Q: What does r2SCAN+SOC give for a substitutional Ni impurity at the Pt site in Cu3Au-type Cu3Pt (substituted fraction x = 1/8)?
A: The density of states within about 0.4 eV of the Fermi level is 0.519 states/eV per atom.

Task: estimate the PBEsol result for a neutral Si monovacancy in TiTa2C2Si (I4mm, No. 107) (30-atom simulation cell).
Answer: density of states within about 0.4 eV of the Fermi level 0.401 states/eV per atom

Q: What does optB88-vdW give for ZnPt5As (P4/mmm, No. 123)?
A: The density of states within about 0.4 eV of the Fermi level is 0.472 states/eV per atom.

Task: estimate the r2SCAN result for a neutral As monovacancy (site 4 of 4) in Pd4MgAs2 (P1, No. 1) (28-atom simulation cell).
Answer: density of states within about 0.4 eV of the Fermi level 0.381 states/eV per atom

Q: What does HSEsol+SOC give for a substitutional Hf impurity at the Nb site in beta-diniobium carbide (P-31m, No. 162) (substituted fraction x = 1/18)?
A: The density of states within about 0.4 eV of the Fermi level is 0.368 states/eV per atom.

Task: estimate the WC result for a neutral As interstitial in AlGa6AsSb6 (R3m, No. 160) (42-atom simulation cell).
Answer: density of states within about 0.4 eV of the Fermi level 0.134 states/eV per atom

Task: estimate the PBEsol result for a neutral Rh monovacancy (4-fold site) in Rh5AgSe8 (I-4m2, No. 119) (28-atom simulation cell).
Answer: density of states within about 0.4 eV of the Fermi level 0.548 states/eV per atom

Q: What does r2SCAN give for Cl substituting for S (8-fold site) in CsCu4S3 (P4/mmm) (8.33% Cl) (remark: doubtful: the average over energy may be far from the value at the Fermi level itself, and can even change the other way)?
A: The density of states within about 0.4 eV of the Fermi level is 0.457 states/eV per atom.

Q: What does PBEsol give for FeV3Nb2 (P63/mmc, No. 194)?
A: The density of states within about 0.4 eV of the Fermi level is 1.029 states/eV per atom.

Q: What does vdW-DF-C09 give for LaYAsSb (R3m)?
A: The density of states within about 0.4 eV of the Fermi level is 0.178 states/eV per atom.

Q: What does r2SCAN give for a neutral Ir monovacancy (site 4 of 4) in RhIr9Nb2 (P4/mmm, No. 123) (48-atom simulation cell)?
A: The density of states within about 0.4 eV of the Fermi level is 0.772 states/eV per atom.

Task: estimate the r2SCAN result for a neutral Kr interstitial in BaCa (R-3m) (32-atom cell).
Answer: density of states within about 0.4 eV of the Fermi level 1.350 states/eV per atom

Task: estimate the r2SCAN result for MoWTa2 (F-43m, No. 216).
Answer: density of states within about 0.4 eV of the Fermi level 0.716 states/eV per atom

Q: What does LDA give for a neutral Cu vacancy (site 2 of 3) in ZrCu7Al5 (Cm) (26-atom cell)?
A: The density of states within about 0.4 eV of the Fermi level is 0.340 states/eV per atom.

Q: What does PBEsol give for a neutral N monovacancy (site 1 of 3) in WNb5C3N3 (P3m1, No. 156) (48-atom simulation cell)?
A: The density of states within about 0.4 eV of the Fermi level is 0.372 states/eV per atom.

Q: What does PBEsol give for a substitutional Al impurity at the Pt site in L12 Pt3Mn (Pm-3m, No. 221) (substituted fraction x = 1/24)?
A: The density of states within about 0.4 eV of the Fermi level is 0.719 states/eV per atom, the spin polarisation near the Fermi level is 41.81 % and the largest spin moment on one atom is 3.793 μB.